DFT results

Task: estimate the rev-vdW-DF2 result for H2 adsorbed on Rh(111) precovered with 2.0 CH2CHCH2 per nm² (1.01 nm² cell) (remark: it may split as it lands).
Answer: shortest H–Rh bond length between adsorbate and surface 1.66 Å and length of the H–H bond in the adsorbed state 0.97 Å